Simulation summary

monoclinic HfO2, In–Zr complex (InHf–ZrHf), charge state +1, total spin 1, approximate point group C1
functional: DD-PBE0 on HSE06 geometries
integrated spin density summed over all Hf sites: -0.05 electrons
integrated spin density summed over all In sites: 0.00 electrons
integrated spin density summed over all O sites: 2.07 electrons
integrated spin density summed over all Zr sites: -0.02 electrons

ordered Hf0.5Zr0.5O2 in Pc, Ti–Y complex (TiHf–YZr), polar orthorhombic, layer-by-layer Hf/Zr ordering on (001), defect charge 0, total spin 1/2, defect point group ≈ C1
functional: DD-PBE0 on HSE06 geometries
remark: a lower, rearranged state exists
integrated spin density summed over all Hf sites: 0.00 electrons
integrated spin density summed over all O sites: 1.06 electrons
integrated spin density summed over all Ti sites: -0.04 electrons
integrated spin density summed over all Y sites: 0.00 electrons
integrated spin density summed over all Zr sites: -0.01 electrons